Relaxed structures from a DFT study of these cases:
- the reaction Ti(NMe2)3* + F* + HNMe2(g) → Ti(NMe2)4* + HF(g) at a top Ti atom (originally bonded to 4 O and 2 F) on fluorinated anatase TiO2(101), with 10.3 F per nm²
- the reaction Ti(NMe2)4* → Ti vacancy + Ti(NMe2)4(g) at a top Ti atom (originally bonded to 4 O and 2 F) on fluorinated anatase TiO2(101), with 10.3 F per nm²
- the reaction Ti* + 4 F* → Ti vacancy + TiF4(g) at a top Ti atom (originally bonded to 4 O and 2 F) on fluorinated anatase TiO2(101), with 10.3 F per nm²
- the reaction Ti* + 4 F* + 4 HNMe2(g) → Ti vacancy + Ti(NMe2)4(g) + 4 HF(g) at a top Ti atom (originally bonded to 4 O and 2 F) on fluorinated anatase TiO2(101), with 10.3 F per nm²
- the reaction Ti(NMe2)3* + F* + Ga(NMe2)3(g) → Ti(NMe2)4* + GaF(NMe2)2(g) at a top Ti atom (originally bonded to 4 O and 2 F) on fluorinated anatase TiO2(101), with 10.3 F per nm²
- the reaction Ti* + 4 F* + 4 Ga(NMe2)3(g) → Ti vacancy + Ti(NMe2)4(g) + 4 GaF(NMe2)2(g) at a top Ti atom (originally bonded to 4 O and 2 F) on fluorinated anatase TiO2(101), with 10.3 F per nm²
- a top Ti atom (originally bonded to 4 O and 2 F) carrying 3 NMe2 (the surface has 3 F fewer) on fluorinated anatase TiO2(101), with 10.3 F per nm²
- a top Ti atom (originally bonded to 4 O and 2 F) carrying 4 NMe2 (the surface has 4 F fewer) on fluorinated anatase TiO2(101), with 10.3 F per nm²

They can include metastable forms and reference structures, such as a clean host or a free molecule. Learned potentials proposed many of the starting structures, and made any amorphous part.

A slab (C8F20H24N4O84Ti48), relaxed in r2SCAN+rVV10 with the first 42 atoms held:
188
Lattice="11.3252 0 0 0 10.2475 0 0 0 35" pbc="T T F"
F 3.767 3.546 6.002
F 7.538 3.544 6.002
F 11.314 3.545 6
F 1.879 8.669 6.002
F 5.65 8.667 6.001
F 9.429 8.669 6.001
F 3.764 1.224 7.089
F 7.542 1.224 7.09
F 11.317 1.224 7.089
F 1.877 6.347 7.089
F 5.652 6.347 7.089
F 9.429 6.348 7.089
Ti 3.766 3.128 7.697
Ti 7.542 3.128 7.697
Ti 11.317 3.127 7.695
Ti 1.878 8.25 7.697
Ti 5.652 8.25 7.696
Ti 9.428 8.251 7.696
O 1.878 3.411 7.979
O 5.653 3.412 7.981
O 9.428 3.411 7.98
O 3.765 8.535 7.982
O 7.541 8.535 7.98
O 11.316 8.536 7.98
O 3.765 4.921 8.495
O 7.541 4.921 8.493
O 11.316 4.92 8.493
O 1.878 10.044 8.495
O 5.653 10.044 8.493
O 9.428 10.045 8.494
Ti 3.766 0.142 8.724
Ti 7.541 0.141 8.724
Ti 11.317 0.142 8.724
Ti 1.879 5.265 8.725
Ti 5.654 5.265 8.725
Ti 9.43 5.266 8.725
O 3.767 1.957 9.402
O 7.542 1.957 9.403
O 11.316 1.958 9.403
O 1.879 7.081 9.402
O 5.655 7.081 9.403
O 9.43 7.081 9.403
O 1.881 4.922 10.564
O 5.656 4.921 10.572
O 9.425 4.922 10.568
O 3.765 10.05 10.569
O 7.539 10.053 10.564
O 11.313 10.05 10.565
Ti 3.779 1.679 11.264
Ti 7.539 1.695 11.256
Ti 11.309 1.701 11.269
Ti 1.88 6.795 11.269
Ti 5.652 6.784 11.272
Ti 9.425 6.785 11.272
O 1.884 2.027 11.458
O 5.654 2.035 11.463
O 9.427 2.034 11.461
O 3.765 7.141 11.466
O 7.54 7.146 11.469
O 11.315 7.148 11.463
O 3.772 3.504 12.041
O 11.316 3.508 12.027
O 1.878 8.625 12.021
O 5.65 8.624 12.017
O 9.428 8.626 12.026
O 7.539 3.509 12.054
Ti 1.887 3.85 12.209
Ti 9.426 3.867 12.246
Ti 3.769 8.972 12.215
Ti 7.537 8.973 12.211
Ti 11.312 8.989 12.171
Ti 5.654 3.873 12.253
O 3.783 0.581 12.911
O 7.54 0.609 12.887
O 11.321 0.596 12.901
O 1.881 5.701 12.906
O 5.648 5.706 12.921
O 9.424 5.704 12.913
O 1.875 3.527 14.079
O 5.65 3.558 14.136
O 9.445 3.55 14.114
O 3.769 8.662 14.094
O 7.514 8.713 14.08
O 11.318 8.688 14.066
Ti 7.542 0.346 14.731
Ti 3.793 0.285 14.771
Ti 11.304 0.332 14.771
Ti 1.883 5.373 14.778
Ti 5.656 5.374 14.829
Ti 9.407 5.364 14.816
O 7.532 5.773 14.949
O 1.89 0.63 14.965
O 5.661 0.649 15.001
O 9.434 0.672 14.955
O 3.767 5.749 14.966
O 11.312 5.736 14.966
O 3.781 2.106 15.548
O 1.874 7.221 15.518
O 9.427 7.243 15.495
O 0.001 2.116 15.56
O 7.538 2.134 15.572
O 5.641 7.24 15.556
Ti 11.306 7.587 15.588
Ti 1.903 2.442 15.725
Ti 3.762 7.557 15.723
Ti 7.538 7.583 15.716
Ti 5.658 2.488 15.836
Ti 9.425 2.48 15.833
O 1.946 4.306 16.399
O 3.765 9.427 16.425
O 11.316 9.446 16.416
O 7.608 9.527 16.385
O 5.677 4.369 16.508
O 9.338 4.35 16.47
O 11.286 7.248 17.51
O 1.91 2.131 17.611
O 9.458 2.136 17.64
O 3.729 7.243 17.648
O 7.528 7.375 17.559
O 5.622 2.175 17.663
Ti 7.559 9.091 18.116
Ti 1.879 3.956 18.247
O 0.038 4.39 18.205
Ti 3.786 9.108 18.239
Ti 11.313 9.14 18.236
Ti 5.738 4.092 18.422
Ti 9.33 4.093 18.395
O 5.683 9.487 18.423
O 3.704 4.396 18.458
O 1.89 9.397 18.515
O 9.431 9.434 18.523
O 7.53 4.073 18.559
O 0.011 0.653 19.01
O 3.763 0.672 19.029
Ti 11.317 6.137 18.956
O 7.556 0.745 19.07
Ti 1.901 0.958 19.282
Ti 5.684 0.999 19.254
Ti 9.42 1.006 19.275
O 1.803 5.716 19.329
Ti 3.732 6.114 19.338
O 9.627 5.652 19.371
O 5.499 5.607 19.586
F 1.744 2.856 19.896
F 9.671 2.899 19.92
F 0.011 7.921 19.866
F 3.956 8.07 19.913
F 5.482 2.862 19.962
H 8.261 7.896 19.962
H 6.453 8.015 20.012
C 7.366 7.998 20.616
F 5.643 0.534 20.983
F 1.912 0.568 21.008
F 9.442 0.618 21.009
H 7.453 8.96 21.143
H 3.775 3.847 21.313
H 8.141 4.429 21.318
N 3.591 5.974 21.399
H 7.58 2.754 21.46
H 2.121 4.45 21.518
N 7.314 6.888 21.512
C 3.167 4.619 21.788
H 1.651 6.73 21.75
H 2.932 7.946 21.846
Ti 5.725 5.863 21.901
C 7.675 3.71 21.988
H 9.363 6.824 21.961
C 2.684 6.913 22.069
N 6.367 4.173 22.421
C 8.396 6.933 22.473
H 5.089 8.409 22.506
H 5.444 2.289 22.638
H 8.338 3.54 22.848
H 3.244 4.514 22.876
H 8.419 7.89 23.015
C 5.715 3.167 23.237
H 8.303 6.126 23.199
H 2.743 6.76 23.151
C 5.237 8.078 23.541
N 5.431 6.644 23.622
H 4.817 3.555 23.715
H 6.111 8.62 23.93
H 6.396 2.829 24.03
H 4.357 8.409 24.11
H 5.911 5.141 24.994
C 5.71 6.21 24.966
H 6.588 6.732 25.378
H 4.867 6.423 25.641

A slab (C8F20H24N4O84Ti48), relaxed in r2SCAN+rVV10 with the first 42 atoms held:
188
Lattice="11.3252 0 0 0 10.2475 0 0 0 35" pbc="T T F"
F 3.767 3.546 6.002
F 7.538 3.544 6.002
F 11.314 3.545 6
F 1.879 8.669 6.002
F 5.65 8.667 6.001
F 9.429 8.669 6.001
F 3.764 1.224 7.089
F 7.542 1.224 7.09
F 11.317 1.224 7.089
F 1.877 6.347 7.089
F 5.652 6.347 7.089
F 9.429 6.348 7.089
Ti 3.766 3.128 7.697
Ti 7.542 3.128 7.697
Ti 11.317 3.127 7.695
Ti 1.878 8.25 7.697
Ti 5.652 8.25 7.696
Ti 9.428 8.251 7.696
O 1.878 3.411 7.979
O 5.653 3.412 7.981
O 9.428 3.411 7.98
O 3.765 8.535 7.982
O 7.541 8.535 7.98
O 11.316 8.536 7.98
O 3.765 4.921 8.495
O 7.541 4.921 8.493
O 11.316 4.92 8.493
O 1.878 10.044 8.495
O 5.653 10.044 8.493
O 9.428 10.045 8.494
Ti 3.766 0.142 8.724
Ti 7.541 0.141 8.724
Ti 11.317 0.142 8.724
Ti 1.879 5.265 8.725
Ti 5.654 5.265 8.725
Ti 9.43 5.266 8.725
O 3.767 1.957 9.402
O 7.542 1.957 9.403
O 11.316 1.958 9.403
O 1.879 7.081 9.402
O 5.655 7.081 9.403
O 9.43 7.081 9.403
O 1.881 4.925 10.564
O 5.654 4.923 10.572
O 9.428 4.926 10.569
O 3.765 10.049 10.567
O 11.313 10.046 10.566
O 7.54 10.052 10.564
Ti 3.782 1.681 11.265
Ti 7.539 1.692 11.255
Ti 11.307 1.678 11.266
Ti 1.876 6.82 11.273
Ti 5.655 6.781 11.272
Ti 9.427 6.785 11.268
O 1.883 2.03 11.459
O 5.654 2.034 11.461
O 9.429 2.028 11.465
O 3.767 7.144 11.464
O 7.541 7.145 11.47
O 11.314 7.146 11.464
O 3.77 3.505 12.037
O 7.54 3.508 12.043
O 11.318 3.504 12.027
O 1.878 8.627 12.026
O 5.652 8.624 12.022
O 9.427 8.626 12.032
Ti 1.88 3.86 12.164
Ti 9.428 3.858 12.25
Ti 3.776 8.975 12.209
Ti 7.539 8.972 12.218
Ti 11.306 8.981 12.214
Ti 5.657 3.87 12.257
O 3.788 0.581 12.905
O 7.531 0.607 12.885
O 11.322 0.579 12.902
O 1.877 5.718 12.906
O 5.652 5.703 12.925
O 9.429 5.708 12.919
O 1.881 3.557 14.058
O 5.657 3.552 14.132
O 9.433 3.55 14.104
O 3.766 8.662 14.091
O 7.523 8.709 14.085
O 11.315 8.667 14.098
Ti 7.542 0.344 14.73
Ti 3.798 0.287 14.769
Ti 11.293 0.278 14.776
Ti 1.873 5.435 14.775
Ti 5.667 5.363 14.832
Ti 9.417 5.366 14.803
O 1.885 0.631 14.935
O 9.433 0.659 14.93
O 5.659 0.644 14.997
O 3.768 5.746 14.986
O 7.542 5.762 14.977
O 11.31 5.754 14.98
O 0.003 2.111 15.515
O 3.769 2.115 15.52
O 1.88 7.228 15.548
O 5.649 7.241 15.527
O 7.538 2.122 15.592
Ti 1.88 2.466 15.576
O 9.427 7.234 15.553
Ti 3.786 7.567 15.712
Ti 7.542 7.588 15.739
Ti 11.294 7.576 15.731
Ti 9.438 2.446 15.839
Ti 5.652 2.475 15.848
O 1.868 4.312 16.404
O 3.772 9.445 16.422
O 7.628 9.537 16.387
O 11.294 9.456 16.445
O 5.679 4.348 16.506
O 9.4 4.311 16.457
O 1.886 2.093 17.513
O 9.518 2.066 17.621
O 3.809 7.262 17.634
O 11.316 7.269 17.614
O 7.469 7.407 17.574
O 5.563 2.131 17.663
Ti 7.559 9.125 18.123
Ti 1.876 4.071 18.24
Ti 3.79 9.11 18.239
Ti 9.333 4.096 18.35
Ti 11.305 9.07 18.273
Ti 5.755 4.062 18.425
O 1.891 9.424 18.422
O 5.671 9.529 18.409
O 7.524 3.94 18.536
O 0.018 4.287 18.505
O 3.726 4.334 18.486
O 9.44 9.465 18.526
Ti 1.885 1.059 18.947
O 9.453 5.781 19.024
O 7.553 0.756 19.098
O 1.873 5.796 19.078
O 0.057 0.629 19.192
O 3.713 0.635 19.175
Ti 5.69 1 19.29
Ti 9.442 1.015 19.313
Ti 3.782 6.114 19.289
Ti 11.224 6.065 19.294
O 5.548 5.601 19.541
F 1.872 2.733 19.892
F 9.578 2.894 19.924
F 0.006 7.993 19.933
F 3.966 8.072 19.896
F 5.487 2.844 19.984
H 8.247 7.927 19.953
H 6.443 8.075 20.029
C 7.362 8.034 20.623
F 5.655 0.501 21.015
F 9.404 0.604 21.045
F 11.265 5.637 21.031
H 3.702 3.861 21.247
H 7.475 8.987 21.161
N 3.607 5.992 21.348
H 8.151 4.439 21.355
H 2.066 4.537 21.442
H 7.603 2.761 21.493
N 7.305 6.916 21.505
C 3.116 4.651 21.719
H 1.718 6.889 21.687
Ti 5.727 5.869 21.882
H 3.101 7.983 21.885
C 7.67 3.721 22.016
H 9.351 6.832 21.987
C 2.749 6.969 22.038
N 6.343 4.171 22.402
C 8.378 6.95 22.48
H 5.45 2.273 22.596
H 5.197 8.467 22.554
H 3.175 4.537 22.807
H 8.309 3.569 22.898
H 8.393 7.905 23.025
H 2.765 6.754 23.111
C 5.671 3.164 23.196
H 8.27 6.141 23.202
H 4.741 3.541 23.619
N 5.428 6.646 23.607
C 5.28 8.088 23.578
H 6.314 2.851 24.029
H 6.149 8.583 24.035
H 4.384 8.419 24.122
C 5.621 6.159 24.949
H 5.779 5.082 24.953
H 6.497 6.632 25.419
H 4.755 6.385 25.589

A slab (C8F20H24N4O84Ti48), relaxed in r2SCAN+rVV10 with the first 42 atoms held:
188
Lattice="11.3252 0 0 0 10.2475 0 0 0 35" pbc="T T F"
F 3.767 3.546 6.002
F 7.538 3.544 6.002
F 11.314 3.545 6
F 1.879 8.669 6.002
F 5.65 8.667 6.001
F 9.429 8.669 6.001
F 3.764 1.224 7.089
F 7.542 1.224 7.09
F 11.317 1.224 7.089
F 1.877 6.347 7.089
F 5.652 6.347 7.089
F 9.429 6.348 7.089
Ti 3.766 3.128 7.697
Ti 7.542 3.128 7.697
Ti 11.317 3.127 7.695
Ti 1.878 8.25 7.697
Ti 5.652 8.25 7.696
Ti 9.428 8.251 7.696
O 1.878 3.411 7.979
O 5.653 3.412 7.981
O 9.428 3.411 7.98
O 3.765 8.535 7.982
O 7.541 8.535 7.98
O 11.316 8.536 7.98
O 3.765 4.921 8.495
O 7.541 4.921 8.493
O 11.316 4.92 8.493
O 1.878 10.044 8.495
O 5.653 10.044 8.493
O 9.428 10.045 8.494
Ti 3.766 0.142 8.724
Ti 7.541 0.141 8.724
Ti 11.317 0.142 8.724
Ti 1.879 5.265 8.725
Ti 5.654 5.265 8.725
Ti 9.43 5.266 8.725
O 3.767 1.957 9.402
O 7.542 1.957 9.403
O 11.316 1.958 9.403
O 1.879 7.081 9.402
O 5.655 7.081 9.403
O 9.43 7.081 9.403
O 1.882 4.926 10.567
O 5.652 4.925 10.57
O 9.425 4.93 10.56
O 3.765 10.048 10.57
O 7.539 10.041 10.564
O 11.314 10.042 10.567
Ti 3.778 1.684 11.262
Ti 7.528 1.653 11.278
Ti 11.32 1.674 11.267
Ti 1.877 6.8 11.266
Ti 5.666 6.795 11.271
Ti 9.413 6.827 11.274
O 1.884 2.024 11.462
O 5.651 2.026 11.468
O 9.428 2.019 11.463
O 7.539 7.149 11.462
O 3.765 7.152 11.464
O 11.317 7.155 11.459
O 3.771 3.505 12.031
O 7.536 3.504 12.02
O 11.318 3.502 12.012
O 1.88 8.625 12.041
O 5.652 8.627 12.033
O 9.426 8.631 12.045
Ti 1.882 3.85 12.212
Ti 5.658 3.873 12.238
Ti 9.422 3.86 12.15
Ti 3.771 8.973 12.206
Ti 11.32 8.979 12.212
Ti 7.53 9.006 12.257
O 0.02 0.576 12.904
O 3.775 0.587 12.91
O 7.516 0.573 12.908
O 1.879 5.707 12.91
O 5.654 5.713 12.915
O 9.433 5.72 12.898
O 9.417 3.555 14.028
O 1.885 3.543 14.083
O 5.654 3.568 14.119
O 3.778 8.671 14.099
O 7.515 8.659 14.116
O 11.312 8.663 14.104
Ti 3.791 0.305 14.763
Ti 11.322 0.263 14.777
Ti 1.875 5.391 14.774
Ti 5.687 5.413 14.818
Ti 9.4 5.44 14.77
Ti 7.521 0.224 14.861
O 9.429 0.622 14.886
O 1.888 0.606 14.985
O 5.651 0.64 15.014
O 3.767 5.758 14.985
O 7.549 5.79 14.964
O 11.311 5.77 14.966
O 3.769 2.123 15.536
O 7.536 2.113 15.531
O 11.32 2.107 15.464
Ti 9.414 2.455 15.541
O 1.884 7.235 15.518
O 5.648 7.244 15.588
O 9.426 7.223 15.619
Ti 1.871 2.43 15.722
Ti 3.764 7.573 15.697
Ti 11.323 7.573 15.73
Ti 5.658 2.502 15.784
Ti 7.54 7.642 15.851
O 9.429 4.258 16.346
O 1.848 4.303 16.42
O 3.773 9.459 16.426
O 5.714 4.387 16.465
O 7.615 9.477 16.457
O 11.283 9.467 16.467
O 9.482 2.01 17.459
O 1.837 2.097 17.593
O 5.642 2.213 17.627
O 0.104 7.281 17.597
O 3.71 7.304 17.64
O 7.42 7.341 17.687
Ti 1.882 3.935 18.244
Ti 9.401 4.072 18.198
Ti 3.807 9.179 18.221
Ti 11.32 9.067 18.288
Ti 5.826 4.178 18.376
O 3.757 4.362 18.42
O 5.69 9.564 18.421
O 7.588 4.029 18.513
Ti 7.494 8.922 18.506
O 0.025 4.163 18.553
O 9.556 5.797 18.592
O 1.898 9.406 18.556
O 9.407 9.374 18.589
Ti 9.407 1.069 18.929
O 3.752 0.716 18.987
O 11.294 0.64 19.137
O 1.835 5.741 19.093
Ti 3.712 6.091 19.149
O 7.568 0.764 19.162
Ti 5.691 1.103 19.19
Ti 11.264 6.021 19.205
Ti 1.878 0.956 19.302
O 5.57 5.778 19.42
F 9.487 2.712 19.892
F 1.964 2.832 19.912
F 5.568 2.994 19.909
F 0.058 7.946 19.918
F 4.216 8.092 19.917
H 8.069 6.333 19.971
H 9.323 7.52 20.347
N 7.348 8.243 20.507
C 8.335 7.157 20.622
H 7.471 4.636 20.859
F 10.95 5.613 20.922
F 1.925 0.531 21.03
F 5.503 0.801 20.951
N 3.604 6.093 21.211
H 8.805 9.634 21.177
H 4.265 4.072 21.328
Ti 5.591 6.976 21.313
H 2.378 7.834 21.315
H 2.508 4.306 21.463
C 7.814 9.257 21.477
H 7.12 10.082 21.573
C 3.485 4.718 21.723
H 1.564 6.312 21.687
H 8.416 6.816 21.658
C 2.498 6.865 21.792
H 3.717 9.363 21.807
C 7.235 4.538 21.913
H 6.79 3.548 22.059
N 6.317 5.574 22.373
H 8.175 4.58 22.48
H 7.964 8.792 22.453
N 5.237 8.208 22.728
H 3.549 4.726 22.815
C 4.233 9.262 22.754
H 2.68 7.022 22.86
H 4.706 10.223 22.97
H 3.493 9.066 23.541
C 5.891 5.253 23.724
H 5.52 4.222 23.767
H 6.833 7.574 23.968
C 6.009 8.283 23.959
H 5.1 5.918 24.065
H 6.421 9.292 24.077
H 6.735 5.321 24.424
H 5.37 8.092 24.832

A slab (C8F20H24N4O84Ti48), relaxed in r2SCAN+rVV10 with the first 42 atoms held:
188
Lattice="11.3252 0 0 0 10.2475 0 0 0 35" pbc="T T F"
F 3.767 3.546 6.002
F 7.538 3.544 6.002
F 11.314 3.545 6
F 1.879 8.669 6.002
F 5.65 8.667 6.001
F 9.429 8.669 6.001
F 3.764 1.224 7.089
F 7.542 1.224 7.09
F 11.317 1.224 7.089
F 1.877 6.347 7.089
F 5.652 6.347 7.089
F 9.429 6.348 7.089
Ti 3.766 3.128 7.697
Ti 7.542 3.128 7.697
Ti 11.317 3.127 7.695
Ti 1.878 8.25 7.697
Ti 5.652 8.25 7.696
Ti 9.428 8.251 7.696
O 1.878 3.411 7.979
O 5.653 3.412 7.981
O 9.428 3.411 7.98
O 3.765 8.535 7.982
O 7.541 8.535 7.98
O 11.316 8.536 7.98
O 3.765 4.921 8.495
O 7.541 4.921 8.493
O 11.316 4.92 8.493
O 1.878 10.044 8.495
O 5.653 10.044 8.493
O 9.428 10.045 8.494
Ti 3.766 0.142 8.724
Ti 7.541 0.141 8.724
Ti 11.317 0.142 8.724
Ti 1.879 5.265 8.725
Ti 5.654 5.265 8.725
Ti 9.43 5.266 8.725
O 3.767 1.957 9.402
O 7.542 1.957 9.403
O 11.316 1.958 9.403
O 1.879 7.081 9.402
O 5.655 7.081 9.403
O 9.43 7.081 9.403
O 1.881 4.922 10.564
O 5.656 4.921 10.573
O 9.425 4.922 10.568
O 3.765 10.051 10.569
O 7.539 10.054 10.564
O 11.313 10.05 10.564
Ti 3.779 1.68 11.263
Ti 7.539 1.695 11.257
Ti 11.309 1.701 11.269
Ti 1.88 6.795 11.269
Ti 5.652 6.784 11.272
Ti 9.425 6.785 11.272
O 1.884 2.027 11.459
O 5.654 2.035 11.463
O 9.427 2.034 11.461
O 3.764 7.141 11.466
O 7.54 7.146 11.469
O 11.315 7.148 11.463
O 3.772 3.504 12.042
O 11.316 3.508 12.027
O 1.878 8.625 12.022
O 5.649 8.624 12.017
O 9.428 8.626 12.027
O 7.54 3.509 12.054
Ti 1.887 3.85 12.209
Ti 9.426 3.867 12.246
Ti 3.769 8.972 12.215
Ti 7.537 8.974 12.211
Ti 11.312 8.989 12.171
Ti 5.654 3.873 12.253
O 3.783 0.581 12.911
O 7.54 0.609 12.887
O 11.321 0.596 12.9
O 1.88 5.701 12.906
O 5.648 5.706 12.921
O 9.424 5.705 12.913
O 1.875 3.527 14.079
O 5.65 3.559 14.136
O 9.445 3.551 14.115
O 3.769 8.662 14.094
O 7.513 8.713 14.08
O 11.318 8.688 14.066
Ti 7.542 0.345 14.731
Ti 3.793 0.286 14.771
Ti 11.304 0.332 14.771
Ti 1.883 5.373 14.778
Ti 5.656 5.375 14.829
Ti 9.407 5.364 14.816
O 7.531 5.773 14.949
O 1.89 0.631 14.965
O 5.661 0.65 15.001
O 9.433 0.673 14.955
O 3.767 5.75 14.967
O 11.311 5.736 14.966
O 3.781 2.106 15.549
O 1.874 7.221 15.519
O 9.427 7.244 15.495
O 0.001 2.116 15.561
O 7.538 2.134 15.574
O 5.64 7.24 15.556
Ti 11.305 7.587 15.588
Ti 1.902 2.443 15.725
Ti 3.762 7.557 15.723
Ti 7.538 7.585 15.717
Ti 5.658 2.489 15.835
Ti 9.425 2.48 15.833
O 1.944 4.306 16.398
O 3.765 9.428 16.426
O 11.316 9.447 16.416
O 7.609 9.526 16.384
O 5.677 4.37 16.508
O 9.337 4.351 16.471
O 11.285 7.249 17.511
O 1.91 2.131 17.611
O 9.457 2.138 17.64
O 3.729 7.244 17.648
O 7.527 7.376 17.559
O 5.622 2.176 17.664
Ti 7.558 9.092 18.117
Ti 1.878 3.957 18.247
O 0.036 4.39 18.205
Ti 3.785 9.108 18.238
Ti 11.312 9.141 18.236
Ti 5.737 4.092 18.421
Ti 9.33 4.094 18.395
O 5.682 9.487 18.424
O 3.704 4.398 18.457
O 1.889 9.398 18.514
O 9.431 9.436 18.522
O 7.529 4.077 18.56
O 0.011 0.653 19.011
O 3.763 0.673 19.03
Ti 11.316 6.138 18.956
O 7.556 0.745 19.071
Ti 1.901 0.958 19.283
Ti 5.683 0.999 19.255
Ti 9.42 1.007 19.275
O 1.802 5.715 19.329
Ti 3.729 6.114 19.338
O 9.627 5.652 19.373
O 5.496 5.605 19.592
F 1.743 2.857 19.896
F 9.67 2.899 19.921
F 0.011 7.922 19.866
F 3.953 8.07 19.914
F 5.482 2.863 19.963
H 8.271 7.9 19.962
H 6.463 7.997 19.995
C 7.369 7.992 20.609
F 5.644 0.538 20.985
F 1.913 0.569 21.009
F 9.44 0.616 21.009
H 7.44 8.954 21.138
H 3.79 3.847 21.315
H 8.127 4.419 21.299
N 3.586 5.973 21.397
H 7.561 2.747 21.458
H 2.131 4.435 21.518
N 7.321 6.879 21.501
C 3.175 4.614 21.789
H 1.638 6.699 21.761
H 2.9 7.939 21.827
Ti 5.724 5.861 21.89
C 7.667 3.705 21.979
H 9.369 6.827 21.958
C 2.672 6.905 22.066
N 6.367 4.177 22.427
C 8.398 6.927 22.467
H 5.058 8.408 22.462
H 5.442 2.299 22.681
H 8.342 3.538 22.83
H 3.252 4.513 22.877
H 8.412 7.88 23.015
H 2.745 6.767 23.149
H 8.307 6.114 23.187
C 5.723 3.184 23.264
C 5.221 8.095 23.499
N 5.427 6.663 23.602
H 4.833 3.583 23.748
H 6.097 8.647 23.869
H 6.413 2.856 24.053
H 4.347 8.429 24.075
C 5.728 6.254 24.949
H 5.94 5.187 24.992
H 6.605 6.792 25.342
H 4.892 6.468 25.631
